Simulation summary

Crystal	System	Theory	Remark	Oxygen-17 quadrupolar coupling C_Q [MHz]	Quadrupole asymmetry parameter η
amorphous InGaZnO4	O atom (bonded to 2 Ga and 1 Zn; to 1 In, 2 Ga and 2 Zn without the defect; 2.43 Å from the defect) at an O vacancy (charge 0; the missing O was bonded to 1 In and 3 Ga; nearest metals Ga at 1.8 Å, Ga at 2.3 Å, Ga at 2.3 Å, In at 2.4 Å and Ga at 3.6 Å)	r2SCAN meta-GGA	such values missed their lab check; a learned potential made the glass; it may ionize in a larger cell	3.98	0.35